Computed values

Q: What does PBEsol give for HgFe₂S₄ in Fd3̄m?
A: The magnetic moment is 0.29 μB per atom.

Task: estimate the vdW-DF-C09 result for YMnCo in Imma (biaxially strained by +2% in the (001) plane).
Answer: magnetic moment 0.84 μB per atom